Computed values

| crystal | system | method | remark | ε̄_d(min) − EV of the Zr d level in the conduction band, minority spin [eV] | lower edge of the minority-spin Zr d resonance in the conduction band relative to the valence band maximum [eV] | top of the spin-minority Zr d states lying in the conduction band relative to the valence band maximum [eV] | fractional occupation of the conduction-band Zr d level in the minority spin channel [%] | share on Zr of the minority-spin Zr d level in the conduction band [%] |
|---|---|---|---|---|---|---|---|---|
| GaAs (F-43m) with Zr replacing 1.56% of the Ga atoms (3.4×10²⁰ cm⁻³) | periodic neutral impurities, r2SCAN lattice of the undoped host, spin-orbit coupling neglected | r2SCAN | not checked against measurements; dopant states pin the Fermi level, so the carrier count is an estimate | 1.76 | 1.60 | 1.90 | 0.0 | 49 |